Relaxed structures from a DFT study of the reaction SnH2* → SnH* + H* (decomposition of an adsorbed fragment; the group's H moves to a surface Ge atom that is bonded to its site) bridging neighbouring atoms of two dimers in one row (Ge and Ge) on otherwise clean Ge(001)-2×1

They can include metastable forms and reference structures, such as a clean host or a free molecule. Learned potentials proposed many of the starting structures, and made any amorphous part.

A slab (Ge112H34Sn), relaxed in r2SCAN+rVV10 with the first 64 atoms held:
147
Lattice="16.001 0 0 0 16.001 0 0 0 25" pbc="T T F"
H 2 0.829 6
H 6 0.829 6
H 10.001 0.829 6
H 14.001 0.829 6
H 2 3.171 6
H 6 3.171 6
H 10.001 3.171 6
H 14.001 3.171 6
H 2 4.829 6
H 6 4.829 6
H 10.001 4.829 6
H 14.001 4.829 6
H 2 7.171 6
H 6 7.171 6
H 10.001 7.171 6
H 14.001 7.171 6
H 2 8.83 6
H 6 8.83 6
H 10.001 8.83 6
H 14.001 8.83 6
H 2 11.172 6
H 6 11.172 6
H 10.001 11.172 6
H 14.001 11.172 6
H 2 12.83 6
H 6 12.83 6
H 10.001 12.83 6
H 14.001 12.83 6
H 2 15.172 6
H 6 15.172 6
H 10.001 15.172 6
H 14.001 15.172 6
Ge 2 2 7
Ge 6 2 7
Ge 10.001 2 7
Ge 14.001 2 7
Ge 2 6 7
Ge 6 6 7
Ge 10.001 6 7
Ge 14.001 6 7
Ge 2 10.001 7
Ge 6 10.001 7
Ge 10.001 10.001 7
Ge 14.001 10.001 7
Ge 2 14.001 7
Ge 6 14.001 7
Ge 10.001 14.001 7
Ge 14.001 14.001 7
Ge 0 2 8.414
Ge 4 2 8.414
Ge 8.001 2 8.414
Ge 12.001 2 8.414
Ge 0 6 8.414
Ge 4 6 8.414
Ge 8.001 6 8.414
Ge 12.001 6 8.414
Ge 0 10.001 8.414
Ge 4 10.001 8.414
Ge 8.001 10.001 8.414
Ge 12.001 10.001 8.414
Ge 0 14.001 8.414
Ge 4 14.001 8.414
Ge 8.001 14.001 8.414
Ge 12.001 14.001 8.414
Ge 15.943 0.001 9.819
Ge 4.061 4.003 9.829
Ge 7.989 4 9.835
Ge 12.035 4.007 9.846
Ge 15.97 4.002 9.833
Ge 4.01 7.993 9.818
Ge 7.958 8.003 9.824
Ge 12.04 7.987 9.81
Ge 15.946 7.997 9.819
Ge 4.055 12.008 9.814
Ge 7.975 12.004 9.813
Ge 12.069 12.013 9.805
Ge 15.991 12.001 9.824
Ge 4.024 15.999 9.832
Ge 7.944 15.996 9.833
Ge 12.007 15.996 9.83
Ge 1.971 0.003 11.143
Ge 2.024 4.003 11.143
Ge 1.971 7.998 11.146
Ge 10.009 7.952 11.123
Ge 2.032 12 11.147
Ge 10.034 12.027 11.1
Ge 10.006 4.03 11.203
Ge 9.972 15.986 11.177
Ge 13.972 0.014 11.32
Ge 6.033 4.004 11.34
Ge 14.007 4.021 11.349
Ge 5.971 7.982 11.304
Ge 13.99 7.976 11.325
Ge 6.014 12.017 11.314
Ge 14.024 11.991 11.317
Ge 5.981 15.997 11.349
Ge 10.08 10.007 12.397
Ge 1.993 2.003 12.531
Ge 1.985 5.999 12.54
Ge 2.017 10 12.537
Ge 1.99 14.004 12.531
Ge 9.986 1.993 12.554
Ge 9.998 6.03 12.622
Ge 9.91 13.962 12.568
Ge 5.971 9.99 12.717
Ge 5.997 2.006 12.805
Ge 13.997 2.004 12.795
Ge 5.998 6.011 12.808
Ge 13.938 6.005 12.84
Ge 14.021 9.991 12.763
Ge 5.998 13.995 12.82
Ge 14.026 14.001 12.757
Ge 8.152 9.988 13.816
Ge 0.084 1.879 14.128
Ge 3.903 2.135 14.131
Ge 11.913 2.158 14.147
Ge 3.903 5.872 14.128
Ge 0.061 6.139 14.126
Ge 11.94 9.758 14.075
Ge 0.094 9.864 14.12
Ge 3.933 10.126 14.134
Ge 3.898 13.872 14.127
Ge 11.932 14.001 14.097
Ge 0.085 14.131 14.135
Ge 8.083 1.89 14.15
Ge 8.046 6.134 14.236
Ge 11.849 6.058 14.208
Ge 8.063 14.071 14.217
Ge 3.004 0.003 14.916
Ge 10.915 0.067 14.937
Ge 0.974 4.015 14.916
Ge 3.015 8.002 14.919
Ge 11.048 11.874 14.881
Ge 0.982 11.994 14.911
Ge 9.036 4.01 14.962
Ge 8.589 11.874 15.338
Ge 8.893 8.216 15.369
Ge 0.613 0.008 15.744
Ge 3.366 4.005 15.745
Ge 11.408 4.06 15.709
Ge 0.621 8.001 15.743
Ge 3.376 12 15.741
Ge 8.552 0 15.773
Ge 11.436 7.999 15.781
Sn 7.937 9.971 17.18
H 6.213 10.065 17.244
H 8.529 10.137 18.793

A slab (Ge112H36Sn), relaxed in r2SCAN+rVV10 with the first 64 atoms held:
149
Lattice="16.001 0 0 0 16.001 0 0 0 25" pbc="T T F"
H 2 0.829 6
H 6 0.829 6
H 10.001 0.829 6
H 14.001 0.829 6
H 2 3.171 6
H 6 3.171 6
H 10.001 3.171 6
H 14.001 3.171 6
H 2 4.829 6
H 6 4.829 6
H 10.001 4.829 6
H 14.001 4.829 6
H 2 7.171 6
H 6 7.171 6
H 10.001 7.171 6
H 14.001 7.171 6
H 2 8.83 6
H 6 8.83 6
H 10.001 8.83 6
H 14.001 8.83 6
H 2 11.172 6
H 6 11.172 6
H 10.001 11.172 6
H 14.001 11.172 6
H 2 12.83 6
H 6 12.83 6
H 10.001 12.83 6
H 14.001 12.83 6
H 2 15.172 6
H 6 15.172 6
H 10.001 15.172 6
H 14.001 15.172 6
Ge 2 2 7
Ge 6 2 7
Ge 10.001 2 7
Ge 14.001 2 7
Ge 2 6 7
Ge 6 6 7
Ge 10.001 6 7
Ge 14.001 6 7
Ge 2 10.001 7
Ge 6 10.001 7
Ge 10.001 10.001 7
Ge 14.001 10.001 7
Ge 2 14.001 7
Ge 6 14.001 7
Ge 10.001 14.001 7
Ge 14.001 14.001 7
Ge 0 2 8.414
Ge 4 2 8.414
Ge 8.001 2 8.414
Ge 12.001 2 8.414
Ge 0 6 8.414
Ge 4 6 8.414
Ge 8.001 6 8.414
Ge 12.001 6 8.414
Ge 0 10.001 8.414
Ge 4 10.001 8.414
Ge 8.001 10.001 8.414
Ge 12.001 10.001 8.414
Ge 0 14.001 8.414
Ge 4 14.001 8.414
Ge 8.001 14.001 8.414
Ge 12.001 14.001 8.414
Ge 7.941 -0.001 9.832
Ge 15.935 0 9.825
Ge 4.06 4.002 9.829
Ge 7.983 4 9.828
Ge 12.04 4.006 9.841
Ge 15.973 4.002 9.831
Ge 4.01 7.994 9.819
Ge 7.953 7.997 9.816
Ge 12.038 7.985 9.806
Ge 15.946 7.998 9.823
Ge 4.057 12.008 9.815
Ge 7.984 12.007 9.815
Ge 12.072 12.013 9.806
Ge 15.993 12.003 9.825
Ge 4.02 15.998 9.835
Ge 11.998 15.997 9.835
Ge 1.966 0.001 11.145
Ge 2.023 4.001 11.145
Ge 1.972 8.001 11.149
Ge 10.001 7.961 11.107
Ge 2.035 12.002 11.148
Ge 10.042 12.033 11.105
Ge 10.003 4.019 11.184
Ge 9.958 15.979 11.181
Ge 13.963 0.005 11.33
Ge 6.032 4.001 11.34
Ge 14.011 4.01 11.346
Ge 5.975 7.991 11.304
Ge 13.983 7.988 11.326
Ge 6.019 12.022 11.31
Ge 14.03 12.001 11.319
Ge 5.982 15.991 11.352
Ge 10.106 9.998 12.369
Ge 1.993 2.002 12.534
Ge 9.985 1.997 12.547
Ge 1.988 5.999 12.538
Ge 2.024 10.002 12.54
Ge 1.992 14.003 12.537
Ge 9.988 6.021 12.582
Ge 9.936 13.973 12.574
Ge 5.992 10.002 12.717
Ge 5.993 2 12.805
Ge 13.991 2.001 12.8
Ge 5.988 6.013 12.801
Ge 13.968 6.005 12.822
Ge 14.032 9.999 12.767
Ge 6.015 13.99 12.83
Ge 14.002 13.998 12.783
Ge 8.188 10.012 13.79
Ge 11.908 9.991 14.016
Ge 0.082 1.874 14.132
Ge 8.081 1.866 14.148
Ge 3.901 2.13 14.134
Ge 11.901 2.143 14.145
Ge 3.901 5.872 14.131
Ge 0.074 6.136 14.135
Ge 0.103 9.872 14.126
Ge 3.947 10.132 14.133
Ge 3.907 13.87 14.13
Ge 11.896 13.956 14.102
Ge 0.081 14.129 14.137
Ge 11.857 5.93 14.153
Ge 8.053 6.096 14.199
Ge 8.091 14.044 14.226
Ge 0.977 4.007 14.921
Ge 3.025 8.009 14.918
Ge 0.992 12 14.921
Ge 3.006 15.998 14.919
Ge 10.953 0.037 14.951
Ge 9.027 3.976 14.97
Ge 11.262 8.022 15.306
Ge 8.688 11.855 15.334
Ge 11.192 11.937 15.315
Ge 8.763 8.208 15.358
Ge 0.615 0.003 15.747
Ge 3.369 4.002 15.748
Ge 11.409 4.026 15.749
Ge 0.633 8.006 15.745
Ge 3.388 12.001 15.747
Ge 8.58 15.988 15.773
H 11.774 11.919 16.74
H 11.786 8.108 16.752
Sn 7.948 10.025 17.177
H 6.227 9.993 17.285
H 8.589 10.022 18.778

A slab (Ge112H34Sn), relaxed in r2SCAN+rVV10 with the first 64 atoms held:
147
Lattice="16.001 0 0 0 16.001 0 0 0 25" pbc="T T F"
H 2 0.829 6
H 6 0.829 6
H 10.001 0.829 6
H 14.001 0.829 6
H 2 3.171 6
H 6 3.171 6
H 10.001 3.171 6
H 14.001 3.171 6
H 2 4.829 6
H 6 4.829 6
H 10.001 4.829 6
H 14.001 4.829 6
H 2 7.171 6
H 6 7.171 6
H 10.001 7.171 6
H 14.001 7.171 6
H 2 8.83 6
H 6 8.83 6
H 10.001 8.83 6
H 14.001 8.83 6
H 2 11.172 6
H 6 11.172 6
H 10.001 11.172 6
H 14.001 11.172 6
H 2 12.83 6
H 6 12.83 6
H 10.001 12.83 6
H 14.001 12.83 6
H 2 15.172 6
H 6 15.172 6
H 10.001 15.172 6
H 14.001 15.172 6
Ge 2 2 7
Ge 6 2 7
Ge 10.001 2 7
Ge 14.001 2 7
Ge 2 6 7
Ge 6 6 7
Ge 10.001 6 7
Ge 14.001 6 7
Ge 2 10.001 7
Ge 6 10.001 7
Ge 10.001 10.001 7
Ge 14.001 10.001 7
Ge 2 14.001 7
Ge 6 14.001 7
Ge 10.001 14.001 7
Ge 14.001 14.001 7
Ge 0 2 8.414
Ge 4 2 8.414
Ge 8.001 2 8.414
Ge 12.001 2 8.414
Ge 0 6 8.414
Ge 4 6 8.414
Ge 8.001 6 8.414
Ge 12.001 6 8.414
Ge 0 10.001 8.414
Ge 4 10.001 8.414
Ge 8.001 10.001 8.414
Ge 12.001 10.001 8.414
Ge 0 14.001 8.414
Ge 4 14.001 8.414
Ge 8.001 14.001 8.414
Ge 12.001 14.001 8.414
Ge 15.928 -0.001 9.826
Ge 4.059 4.001 9.826
Ge 7.981 4.006 9.83
Ge 12.047 4.006 9.836
Ge 15.979 4 9.825
Ge 4.009 7.995 9.817
Ge 7.945 7.999 9.816
Ge 12.043 7.985 9.803
Ge 15.946 7.999 9.822
Ge 4.059 12.008 9.814
Ge 7.992 12.004 9.824
Ge 12.08 12.013 9.809
Ge 15.993 12.003 9.824
Ge 4.017 15.997 9.835
Ge 7.94 15.999 9.836
Ge 11.992 15.997 9.842
Ge 2.024 3.998 11.144
Ge 1.972 8.002 11.148
Ge 10.003 7.979 11.097
Ge 2.036 12.003 11.144
Ge 10.056 12.054 11.118
Ge 1.961 15.999 11.144
Ge 10.012 4.012 11.176
Ge 9.951 15.972 11.196
Ge 6.026 3.992 11.337
Ge 14.02 3.994 11.335
Ge 5.969 7.994 11.308
Ge 13.981 7.998 11.325
Ge 6.018 12.028 11.309
Ge 14.038 12.01 11.322
Ge 13.957 15.993 11.335
Ge 5.977 15.982 11.351
Ge 10.088 10.002 12.383
Ge 1.991 1.998 12.533
Ge 1.986 5.998 12.532
Ge 2.016 10.003 12.537
Ge 1.987 14.001 12.539
Ge 9.992 2.006 12.551
Ge 9.955 6.04 12.571
Ge 9.939 13.976 12.621
Ge 5.975 10.011 12.718
Ge 5.989 1.991 12.801
Ge 13.986 1.994 12.798
Ge 5.965 6.005 12.789
Ge 13.995 5.998 12.792
Ge 14.016 10.004 12.77
Ge 6.02 13.985 12.84
Ge 13.969 13.996 12.803
Ge 8.161 10.027 13.802
Ge 8.072 1.825 14.144
Ge 0.076 1.867 14.129
Ge 3.899 2.124 14.132
Ge 11.898 2.1 14.143
Ge 3.89 5.871 14.131
Ge 11.899 5.853 14.136
Ge 0.08 6.131 14.133
Ge 0.094 9.879 14.117
Ge 3.935 10.139 14.135
Ge 11.92 10.188 14.072
Ge 3.905 13.867 14.128
Ge 0.067 14.129 14.128
Ge 8.024 6.062 14.181
Ge 11.892 13.827 14.165
Ge 8.081 14.002 14.255
Ge 0.975 3.996 14.916
Ge 3.018 8.013 14.911
Ge 11.129 8.04 14.877
Ge 0.983 12.007 14.918
Ge 3.001 15.993 14.918
Ge 10.993 15.96 14.919
Ge 8.989 3.938 14.964
Ge 8.826 11.838 15.328
Ge 8.682 8.178 15.351
Ge 3.366 3.997 15.746
Ge 0.624 8.012 15.736
Ge 3.377 12.005 15.75
Ge 0.611 15.997 15.742
Ge 11.384 3.982 15.756
Ge 11.37 11.949 15.783
Ge 8.623 15.964 15.76
H 6.219 9.892 17.232
Sn 7.936 10.07 17.165
H 8.538 9.901 18.774

A slab (Ge112H34Sn), relaxed in r2SCAN+rVV10 with the first 64 atoms held:
147
Lattice="16.001 0 0 0 16.001 0 0 0 25" pbc="T T F"
H 2 0.829 6
H 6 0.829 6
H 10.001 0.829 6
H 14.001 0.829 6
H 2 3.171 6
H 6 3.171 6
H 10.001 3.171 6
H 14.001 3.171 6
H 2 4.829 6
H 6 4.829 6
H 10.001 4.829 6
H 14.001 4.829 6
H 2 7.171 6
H 6 7.171 6
H 10.001 7.171 6
H 14.001 7.171 6
H 2 8.83 6
H 6 8.83 6
H 10.001 8.83 6
H 14.001 8.83 6
H 2 11.172 6
H 6 11.172 6
H 10.001 11.172 6
H 14.001 11.172 6
H 2 12.83 6
H 6 12.83 6
H 10.001 12.83 6
H 14.001 12.83 6
H 2 15.172 6
H 6 15.172 6
H 10.001 15.172 6
H 14.001 15.172 6
Ge 2 2 7
Ge 6 2 7
Ge 10.001 2 7
Ge 14.001 2 7
Ge 2 6 7
Ge 6 6 7
Ge 10.001 6 7
Ge 14.001 6 7
Ge 2 10.001 7
Ge 6 10.001 7
Ge 10.001 10.001 7
Ge 14.001 10.001 7
Ge 2 14.001 7
Ge 6 14.001 7
Ge 10.001 14.001 7
Ge 14.001 14.001 7
Ge 0 2 8.414
Ge 4 2 8.414
Ge 8.001 2 8.414
Ge 12.001 2 8.414
Ge 0 6 8.414
Ge 4 6 8.414
Ge 8.001 6 8.414
Ge 12.001 6 8.414
Ge 0 10.001 8.414
Ge 4 10.001 8.414
Ge 8.001 10.001 8.414
Ge 12.001 10.001 8.414
Ge 0 14.001 8.414
Ge 4 14.001 8.414
Ge 8.001 14.001 8.414
Ge 12.001 14.001 8.414
Ge 15.936 0 9.823
Ge 4.06 4.002 9.828
Ge 7.983 4.002 9.828
Ge 12.038 4.007 9.842
Ge 15.975 4.001 9.829
Ge 4.01 7.993 9.817
Ge 7.954 7.999 9.821
Ge 12.037 7.986 9.809
Ge 15.945 7.998 9.822
Ge 4.057 12.009 9.814
Ge 7.986 12.006 9.818
Ge 12.072 12.014 9.808
Ge 15.993 12.002 9.824
Ge 4.021 15.998 9.834
Ge 7.941 15.999 9.832
Ge 11.997 15.996 9.836
Ge 1.967 0.001 11.143
Ge 2.024 4 11.144
Ge 1.972 8 11.147
Ge 10.005 7.966 11.118
Ge 2.036 12.001 11.146
Ge 10.045 12.041 11.115
Ge 10.003 4.02 11.187
Ge 9.958 15.977 11.184
Ge 13.965 0.005 11.326
Ge 6.031 3.998 11.338
Ge 14.013 4.006 11.34
Ge 5.971 7.987 11.304
Ge 13.983 7.987 11.326
Ge 6.017 12.024 11.309
Ge 14.031 12.002 11.318
Ge 5.981 15.991 11.35
Ge 10.091 10.006 12.386
Ge 1.994 2 12.533
Ge 9.988 1.997 12.545
Ge 1.989 5.999 12.536
Ge 2.022 10 12.537
Ge 1.993 14.002 12.535
Ge 9.977 6.03 12.596
Ge 9.928 13.971 12.593
Ge 5.979 10.001 12.711
Ge 5.996 1.999 12.804
Ge 13.992 1.999 12.797
Ge 5.986 6.008 12.799
Ge 13.974 6 12.815
Ge 14.033 9.999 12.767
Ge 6.014 13.992 12.831
Ge 14.007 14 12.779
Ge 8.162 10.015 13.796
Ge 11.924 9.989 14.036
Ge 0.082 1.873 14.129
Ge 8.083 1.859 14.146
Ge 3.904 2.13 14.132
Ge 11.903 2.129 14.136
Ge 3.9 5.872 14.129
Ge 0.075 6.134 14.132
Ge 0.103 9.872 14.121
Ge 3.942 10.132 14.132
Ge 3.906 13.872 14.127
Ge 11.912 13.945 14.11
Ge 0.083 14.131 14.134
Ge 11.873 5.908 14.15
Ge 8.039 6.094 14.213
Ge 8.078 14.048 14.237
Ge 3.006 -0.001 14.918
Ge 10.965 0.024 14.943
Ge 0.978 4.005 14.917
Ge 3.024 8.008 14.916
Ge 0.991 12.001 14.914
Ge 9.024 3.972 14.966
Ge 11.275 8.004 15.312
Ge 8.673 11.856 15.334
Ge 8.761 8.209 15.356
Ge 11.203 11.939 15.351
Ge 0.615 0.003 15.745
Ge 3.368 4.002 15.745
Ge 11.408 4.007 15.739
Ge 0.63 8.006 15.742
Ge 3.385 12.003 15.743
Ge 8.593 15.99 15.778
Sn 7.936 10.022 17.178
H 6.214 9.977 17.281
H 8.571 10.028 18.781

A slab (Ge112H34Sn), relaxed in r2SCAN+rVV10 with the first 64 atoms held:
147
Lattice="16.001 0 0 0 16.001 0 0 0 25" pbc="T T F"
H 2 0.829 6
H 6 0.829 6
H 10.001 0.829 6
H 14.001 0.829 6
H 2 3.171 6
H 6 3.171 6
H 10.001 3.171 6
H 14.001 3.171 6
H 2 4.829 6
H 6 4.829 6
H 10.001 4.829 6
H 14.001 4.829 6
H 2 7.171 6
H 6 7.171 6
H 10.001 7.171 6
H 14.001 7.171 6
H 2 8.83 6
H 6 8.83 6
H 10.001 8.83 6
H 14.001 8.83 6
H 2 11.172 6
H 6 11.172 6
H 10.001 11.172 6
H 14.001 11.172 6
H 2 12.83 6
H 6 12.83 6
H 10.001 12.83 6
H 14.001 12.83 6
H 2 15.172 6
H 6 15.172 6
H 10.001 15.172 6
H 14.001 15.172 6
Ge 2 2 7
Ge 6 2 7
Ge 10.001 2 7
Ge 14.001 2 7
Ge 2 6 7
Ge 6 6 7
Ge 10.001 6 7
Ge 14.001 6 7
Ge 2 10.001 7
Ge 6 10.001 7
Ge 10.001 10.001 7
Ge 14.001 10.001 7
Ge 2 14.001 7
Ge 6 14.001 7
Ge 10.001 14.001 7
Ge 14.001 14.001 7
Ge 0 2 8.414
Ge 4 2 8.414
Ge 8.001 2 8.414
Ge 12.001 2 8.414
Ge 0 6 8.414
Ge 4 6 8.414
Ge 8.001 6 8.414
Ge 12.001 6 8.414
Ge 0 10.001 8.414
Ge 4 10.001 8.414
Ge 8.001 10.001 8.414
Ge 12.001 10.001 8.414
Ge 0 14.001 8.414
Ge 4 14.001 8.414
Ge 8.001 14.001 8.414
Ge 12.001 14.001 8.414
Ge 7.944 -0.001 9.831
Ge 15.936 0 9.823
Ge 4.059 4 9.824
Ge 7.984 3.999 9.821
Ge 12.053 4.003 9.831
Ge 15.98 4.001 9.826
Ge 4.005 7.995 9.816
Ge 7.958 8.002 9.823
Ge 12.031 7.996 9.819
Ge 15.94 8 9.823
Ge 4.053 12.006 9.813
Ge 7.989 12.003 9.82
Ge 12.068 12.004 9.823
Ge 15.986 12.001 9.824
Ge 4.018 15.999 9.831
Ge 12.008 15.999 9.832
Ge 1.967 0 11.144
Ge 2.027 4.001 11.143
Ge 1.969 8.003 11.148
Ge 9.993 7.992 11.147
Ge 2.031 12.004 11.142
Ge 10.031 12.029 11.141
Ge 10.013 4.007 11.154
Ge 9.967 15.992 11.171
Ge 13.97 -0.001 11.33
Ge 6.031 3.989 11.326
Ge 14.024 4.003 11.335
Ge 5.973 7.989 11.296
Ge 13.981 7.997 11.336
Ge 6.019 12.021 11.303
Ge 14.035 12 11.332
Ge 5.98 15.993 11.34
Ge 1.999 2.002 12.531
Ge 10.007 2.007 12.542
Ge 1.994 6 12.535
Ge 10.026 6.003 12.543
Ge 2.023 10.006 12.534
Ge 10.184 10.018 12.476
Ge 1.996 14.001 12.537
Ge 9.979 13.996 12.574
Ge 5.955 10.002 12.714
Ge 6.002 1.996 12.801
Ge 13.996 1.999 12.793
Ge 5.974 6.001 12.774
Ge 13.985 5.996 12.803
Ge 14.018 10.001 12.793
Ge 6.009 13.991 12.81
Ge 13.989 14.002 12.79
Ge 8.139 9.968 13.841
Ge 8.093 1.838 14.138
Ge 0.085 1.871 14.126
Ge 3.909 2.125 14.128
Ge 11.913 2.119 14.141
Ge 3.906 5.864 14.132
Ge 11.888 5.905 14.13
Ge 8.067 6.009 14.11
Ge 0.081 6.131 14.129
Ge 0.107 9.875 14.119
Ge 3.934 10.132 14.142
Ge 11.915 13.843 14.141
Ge 3.913 13.867 14.128
Ge 0.078 14.129 14.126
Ge 11.956 10.123 14.153
Ge 8.09 14.078 14.172
Ge 0.983 4.001 14.915
Ge 3.025 8.001 14.913
Ge 0.992 12.005 14.916
Ge 3.01 15.995 14.913
Ge 11.015 15.977 14.909
Ge 9.049 3.931 14.961
Ge 8.947 11.96 15.147
Ge 8.855 8.038 15.275
Ge 11.362 8.017 15.267
Ge 3.376 3.993 15.746
Ge 11.433 4.012 15.746
Ge 0.635 8.006 15.737
Ge 0.621 15.999 15.738
Ge 8.633 15.974 15.747
Ge 3.391 12.004 15.751
Ge 11.438 11.976 15.777
H 6.087 9.88 16.365
Sn 7.807 10.031 16.734
H 11.764 8.011 16.755

A slab (Ge112H34Sn), relaxed in r2SCAN+rVV10 with the first 64 atoms held:
147
Lattice="16.001 0 0 0 16.001 0 0 0 25" pbc="T T F"
H 2 0.829 6
H 6 0.829 6
H 10.001 0.829 6
H 14.001 0.829 6
H 2 3.171 6
H 6 3.171 6
H 10.001 3.171 6
H 14.001 3.171 6
H 2 4.829 6
H 6 4.829 6
H 10.001 4.829 6
H 14.001 4.829 6
H 2 7.171 6
H 6 7.171 6
H 10.001 7.171 6
H 14.001 7.171 6
H 2 8.83 6
H 6 8.83 6
H 10.001 8.83 6
H 14.001 8.83 6
H 2 11.172 6
H 6 11.172 6
H 10.001 11.172 6
H 14.001 11.172 6
H 2 12.83 6
H 6 12.83 6
H 10.001 12.83 6
H 14.001 12.83 6
H 2 15.172 6
H 6 15.172 6
H 10.001 15.172 6
H 14.001 15.172 6
Ge 2 2 7
Ge 6 2 7
Ge 10.001 2 7
Ge 14.001 2 7
Ge 2 6 7
Ge 6 6 7
Ge 10.001 6 7
Ge 14.001 6 7
Ge 2 10.001 7
Ge 6 10.001 7
Ge 10.001 10.001 7
Ge 14.001 10.001 7
Ge 2 14.001 7
Ge 6 14.001 7
Ge 10.001 14.001 7
Ge 14.001 14.001 7
Ge 0 2 8.414
Ge 4 2 8.414
Ge 8.001 2 8.414
Ge 12.001 2 8.414
Ge 0 6 8.414
Ge 4 6 8.414
Ge 8.001 6 8.414
Ge 12.001 6 8.414
Ge 0 10.001 8.414
Ge 4 10.001 8.414
Ge 8.001 10.001 8.414
Ge 12.001 10.001 8.414
Ge 0 14.001 8.414
Ge 4 14.001 8.414
Ge 8.001 14.001 8.414
Ge 12.001 14.001 8.414
Ge 4.02 -0.001 9.83
Ge 7.944 -0.001 9.827
Ge 15.943 0.001 9.82
Ge 4.06 4.001 9.825
Ge 7.992 3.999 9.828
Ge 12.049 4.004 9.837
Ge 15.976 4.002 9.829
Ge 4.005 7.996 9.818
Ge 7.955 8.002 9.818
Ge 12.031 7.994 9.821
Ge 15.939 7.999 9.822
Ge 4.05 12.007 9.812
Ge 7.986 12 9.821
Ge 12.059 12.002 9.823
Ge 15.984 12.001 9.825
Ge 12.015 15.998 9.825
Ge 1.971 0.003 11.145
Ge 2.027 4.004 11.141
Ge 1.967 8.002 11.148
Ge 9.985 7.961 11.139
Ge 2.03 12.003 11.144
Ge 10.024 11.998 11.15
Ge 10.018 4.007 11.177
Ge 9.974 15.988 11.154
Ge 5.982 0.002 11.34
Ge 13.977 0.011 11.322
Ge 6.033 3.996 11.327
Ge 14.019 4.017 11.343
Ge 5.973 7.989 11.297
Ge 13.986 7.99 11.336
Ge 6.015 12.022 11.303
Ge 14.026 11.993 11.329
Ge 2 2.005 12.531
Ge 10.002 1.984 12.542
Ge 1.992 6 12.538
Ge 2.023 10.006 12.536
Ge 10.182 9.966 12.476
Ge 1.998 14.002 12.535
Ge 9.969 13.989 12.541
Ge 10.039 6.003 12.579
Ge 5.954 10 12.715
Ge 6.005 2.006 12.803
Ge 14.002 2.005 12.792
Ge 5.984 6.007 12.781
Ge 13.958 6.003 12.825
Ge 14.019 9.998 12.791
Ge 6.003 14 12.805
Ge 14.017 14.007 12.768
Ge 8.137 10.04 13.841
Ge 0.089 1.879 14.127
Ge 8.098 1.881 14.139
Ge 3.91 2.135 14.128
Ge 11.92 2.155 14.141
Ge 3.908 5.869 14.129
Ge 0.072 6.138 14.125
Ge 0.105 9.874 14.121
Ge 11.959 9.853 14.149
Ge 3.934 10.133 14.144
Ge 3.911 13.874 14.128
Ge 11.919 13.972 14.079
Ge 0.087 14.133 14.133
Ge 8.096 14.131 14.146
Ge 8.057 6.058 14.155
Ge 11.879 6.051 14.187
Ge 3.011 0.004 14.913
Ge 10.975 0.051 14.943
Ge 0.98 4.013 14.917
Ge 9.072 3.983 14.948
Ge 3.023 8.002 14.915
Ge 0.993 12.003 14.915
Ge 9.019 8.085 15.201
Ge 8.773 12.003 15.232
Ge 11.274 11.932 15.281
Ge 0.622 0.007 15.741
Ge 3.374 4.001 15.746
Ge 11.442 4.066 15.708
Ge 0.633 8.005 15.739
Ge 3.392 12.008 15.75
Ge 8.591 0.006 15.761
Ge 11.514 7.987 15.764
H 6.088 10.014 16.364
Sn 7.813 9.983 16.74
H 11.731 12.004 16.75
